PdRhSrP2 in I-4m2, (100) surface plane, thickness t = 4.1 Å / HSE / vacuum work function 3.44 eV
Zr2Sb in I4/mmm, (100) surface plane, thickness t = 8.2 Å / r²SCAN+SOC / vacuum work function 3.70 eV
AcPtI, neutral I-on-Pt antisite in a sheet, 24-atom cell / HSE (remark: doubtful) / vacuum work function 4.41 eV
In3Au, (100) thin film, ≈10-Å-thick layer / HSE / vacuum work function 3.97 eV
Rh3Co4 in R-3m, (11-20) surface, 5.2 Å film / DFT-LDA / vacuum work function 4.55 eV
ScSrP, (100) thin film, thickness: approx. 10 Å, indexing: ordered cell, substitution: Sn for outermost Sc / optB88-vdW / vacuum work function 3.43 eV
InCuPt2 in I4/mmm, (100) surface plane, thickness t = 4.0 Å / r²SCAN+SOC / vacuum work function 4.81 eV
InSrN, (100) thin film, thickness: approx. 10 Å, indexing: ordered cell, substitution: Ag for outermost In / GGA-PBEsol / vacuum work function 3.09 eV
In2Y6C in Fm-3m, (111) surface plane, thickness t = 11.2 Å / optB88-vdW / vacuum work function 3.81 eV
NiRh5 in P4/mmm, (110) surface plane, thickness t = 5.7 Å / GGA-PBEsol / vacuum work function 5.06 eV
Ti2NbMoC4 in R-3m, (11-20) surface, 4.6 Å film / DFT-LDA / vacuum work function 4.10 eV
VNb2Ti in F-43m, (110) surface plane, thickness t = 9.0 Å / GGA-PBEsol / vacuum work function 4.53 eV
Ca2ScPd3, (101) film, about 10 Å thick (on the ordered crystal's own axes), with Li for the outermost Ca / HSE / vacuum work function 3.47 eV
Ti6CuGa2 in P-62m, (10-10) surface, 12.6 Å film / GGA-PBEsol / vacuum work function 4.19 eV
La2InGa in Fm-3m, (110) surface, 8.1 Å film / HSE12 / vacuum work function 3.45 eV
NiCa2C2 in P-3m1, (010) surface plane, thickness t = 4.4 Å / HSE / vacuum work function 3.10 eV
Sc2Pd2Sn in R-3m, (0001) surface, 9.8 Å film / r²SCAN+SOC / vacuum work function 3.03 eV
RuTa2 in P4/mmm, (110) surface plane, thickness t = 9.0 Å / HSE / vacuum work function 4.53 eV
CaRhBi in Pnma, (110) surface, 7.9 Å film / HSE / vacuum work function 3.51 eV
Au3Ni in P4/mmm, (110) surface plane, thickness t = 10.2 Å / HSE / vacuum work function 5.05 eV
In5Co in I4/mcm, (100) surface plane, thickness t = 3.5 Å / MS-B86bl / vacuum work function 3.64 eV
HT-TiPtGe in Pnma, (010) surface, 7.7 Å film / r²SCAN+SOC / vacuum work function 4.60 eV
VMn2S4 in C2/m, (110) surface plane, thickness t = 9.2 Å / r²SCAN / vacuum work function 5.24 eV
BaRhCu2 in R-3m, (11-20) surface, 6.4 Å film / r²SCAN / vacuum work function 3.19 eV
YIrSi in Pnma, (010) surface, 4.2 Å film / HSEsol / vacuum work function 2.72 eV
TaAs2 in I4/mmm, (101) surface plane, thickness t = 9.5 Å / r²SCAN+SOC / vacuum work function 4.92 eV
rock-salt GaP in Fm-3m, (001) surface plane, thickness t = 5.1 Å / r²SCAN / vacuum work function 5.39 eV [expt.: GaP (F-43m): work function = 4.8 eV]
D023 Ag3Mg, (100) surface plane, thickness t = 6.1 Å / r²SCAN+rVV10 / vacuum work function 4.17 eV
FeBaN3 in C2/m, (010) surface plane, thickness t = 4.4 Å / WC / vacuum work function 2.00 eV
Sn2InAg in P4/mmm, (110) surface plane, thickness t = 4.7 Å / MS-B86bl (remark: doubtful) / vacuum work function 4.31 eV
SnWS4 in Cm, 2D form, number of layers: 4 / rVV10 / vacuum work function 6.01 eV
InCuAg3 in Pnma, (100) surface plane, thickness t = 7.0 Å / r²SCAN+D3(BJ)-ATM / vacuum work function 4.09 eV